Computed values

amorphous indium silicon oxide (In:Si = 14:1 in atomic ratio) with interstitial hydrogen, N = 152 atoms, sample 4, E$_F$ − E$_{CBM}$ = 0, with respect to ½H$_2$
functional: r2SCAN meta-GGA
remark: a learned potential made the glass; not checked against measurements; the trap may ionise in a larger cell; includes a lasting rearrangement of the glass
formation energy of a hydroxyl with two nearby trapped electrons at the most stable site in charge state -1: 0.61 eV

amorphous indium zinc oxide (In:Zn = 1:5 in atomic ratio) with interstitial hydrogen, N = 150 atoms, sample 1, E$_F$ − E$_{CBM}$ = 0, with respect to ½H$_2$
functional: HISS
remark: a learned potential made the glass; not checked against measurements; includes a lasting rearrangement of the glass
formation energy of a hydroxyl with two nearby trapped electrons at the most stable site in charge state -1: -0.17 eV

amorphous indium silicon oxide (In:Si = 5:1 in atomic ratio) with interstitial hydrogen, average over samples, Fermi energy at the conduction band bottom, with respect to ½H$_2$
functional: HSE06 hybrid DFT
remark: a learned potential made the glass; not checked against measurements
E$_{form}$ (q = +1, most stable site): -1.34 eV
formation energy of the charge -1 defect at its most stable site, with only hydrides counted in the -1 state: 0.68 eV

interstitial H in amorphous In-Sn oxide (In:Sn = 5:1), 155-atom sample no. 6, Fermi level at the conduction band minimum, against ½H2
functional: r2SCAN meta-GGA
remark: a learned potential made the glass; not checked against measurements
E$_{form}$ (q = +1, most stable site): -1.76 eV
formation energy of the charge -1 defect at its most stable site, with only hydrides counted in the -1 state: 1.52 eV

H interstitial in amorphous SnO$_2$, average over samples, Fermi energy at the conduction band bottom, with respect to ½H$_2$
functional: HISS
remark: a learned potential made the glass; not checked against measurements
E$_{form}$ (q = +1, most stable site): -1.61 eV
formation energy of the charge -1 defect at its most stable site, with only hydrides counted in the -1 state: 0.25 eV

H interstitial in low-density amorphous InGaZnO$_4$ (5.24 g/cm³), N = 168 atoms, sample 6, E$_F$ − E$_{CBM}$ = 0, with respect to ½H$_2$
functional: r2SCAN meta-GGA
remark: a learned potential made the glass; not checked against measurements; includes a lasting rearrangement of the glass
formation energy of a hydroxyl with two nearby trapped electrons at the most stable site in charge state -1: -0.02 eV

amorphous gallium zinc oxide (Ga:Zn = 1:2 in atomic ratio) with interstitial hydrogen, N = 156 atoms, sample 6, E$_F$ − E$_{CBM}$ = 0, with respect to ½H$_2$
functional: HISS
remark: a learned potential made the glass; not checked against measurements; includes a lasting rearrangement of the glass
formation energy of a hydroxyl with two nearby trapped electrons at the most stable site in charge state -1: -0.16 eV

amorphous indium zinc oxide (In:Zn = 1:1 in atomic ratio) with interstitial hydrogen, N = 162 atoms, sample 5, E$_F$ − E$_{CBM}$ = 0, with respect to ½H$_2$
functional: HISS
remark: a learned potential made the glass; not checked against measurements; includes a lasting rearrangement of the glass
formation energy of a hydroxyl with two nearby trapped electrons at the most stable site in charge state -1: 0.10 eV